Simulation summary

* Pt2B in Fddd: r²SCAN minimum unscreened plasma energy over polarizations 5.48 eV, lowest plasmon energy 21.34 eV
* Rh₃S₈ in R3̄: r²SCAN minimum unscreened plasma energy over polarizations 1.26 eV
* Co3Ir in Imm2: r²SCAN minimum unscreened plasma energy over polarizations 4.72 eV, lowest plasmon energy 21.47 eV
* NbV₂B₄ in Immm: r²SCAN minimum unscreened plasma energy over polarizations 4.62 eV, lowest plasmon energy 23.50 eV
* CsRh₂As₂ in I4/mmm: r²SCAN minimum unscreened plasma energy over polarizations 1.36 eV, lowest plasmon energy 21.10 eV, width of the hyperbolic region 0.13 eV
* CoRhAs in Pnma: r²SCAN minimum unscreened plasma energy over polarizations 2.61 eV, lowest plasmon energy 22.83 eV, width of the hyperbolic region 0.00 eV
* Mg₂Ir₅ZnB₂ in P4/mbm: r²SCAN minimum unscreened plasma energy over polarizations 4.09 eV, lowest plasmon energy 22.07 eV
* Nb₇Ru₆B₈ in P6/m: r²SCAN minimum unscreened plasma energy over polarizations 1.71 eV
* V5SiC2 in I4/mcm: r²SCAN minimum unscreened plasma energy over polarizations 3.13 eV
* Ta₄W₃ in I4/mmm: r²SCAN minimum unscreened plasma energy over polarizations 6.01 eV, lowest plasmon energy 21.62 eV, width of the hyperbolic region 0.00 eV
* PtAu₃ in R3̄m: r²SCAN minimum unscreened plasma energy over polarizations 6.76 eV, lowest plasmon energy 23.76 eV